First-principles data

Calculations on the point defect V_Si in orthorhombic hafnium monosilicide [Pnma] with r²SCAN (remark: not checked against measurements) yield a ΔV_m along a of 11.0 Å³, a Vineyard attempt frequency along a of 9.3 THz and a modulus of the transition state's imaginary vibrational frequency for the jump along the a axis of 4.1 THz.
With r²SCAN, we obtain for Ru–vacancy pair on the Si sublattice in cubic ruthenium monosilicide [Pm3̄m] (remark: not checked against measurements; uses lower magnetic states in which it wasn't relaxed) a migration volume of 3.1 Å³, a harmonic transition state theory (hTST) attempt frequency of 6.4 THz and a magnitude of the imaginary frequency at the saddle point of 2.9 THz.
Calculations on the point defect V_Mo in monoclinic Al8 Mo3 [C2/m] (cell_angle_beta 101) with r²SCAN (remark: not checked against measurements; a lower path may exist; uses lower magnetic states in which it wasn't relaxed; the path runs obliquely to this direction) yield a ΔV_m along a of 4.1 Å³, a Vineyard attempt frequency along a of 1300 THz and a modulus of the transition state's imaginary vibrational frequency for the jump along the a axis of 2.8 THz.
With r²SCAN, we obtain for the point defect V_Al in cubic Al1 Sc1 [Pm3̄m] (remark: not checked against measurements) a migration volume of 8.0 Å³, a harmonic transition state theory (hTST) attempt frequency of 77 THz and a magnitude of the imaginary frequency at the saddle point of 2.8 THz.
With r²SCAN, we obtain for the point defect Rhᵢ in cubic rhodium silicide [P2₁3] (remark: not checked against measurements) a migration volume of -0.7 Å³, a harmonic transition state theory (hTST) attempt frequency of 80 THz and a magnitude of the imaginary frequency at the saddle point of 1.7 THz.
Calculations on the point defect Alᵢ in orthorhombic Al2 Ti1 [Cmmm] (with b the longer of the a and b axes) with r²SCAN (remark: not checked against measurements) yield a saddle-point volume minus initial-state volume for a jump along b of 3.8 Å³, an attempt frequency for hops along the b axis (Vineyard theory) of 11 THz and an absolute value of the imaginary vibrational frequency of the transition state for the hop along b of 5.2 THz.
Calculations on V_Hf-V_Al divacancy in orthorhombic Al1 Hf1 [Cmcm] with r²SCAN (remark: not checked against measurements; a lower path may exist) yield an activation volume of migration along the c axis of 1.3 Å³, a Vineyard attempt frequency along c of 17 THz and a magnitude of the imaginary frequency at the saddle point along c of 3.6 THz.
With r²SCAN, we obtain for interstitial Ni in NiAl [Pm-3m] (remark: not checked against measurements) a migration volume of 0.3 Å³, a harmonic transition state theory (hTST) attempt frequency of 2.5 THz and a magnitude of the imaginary frequency at the saddle point of 0.7 THz.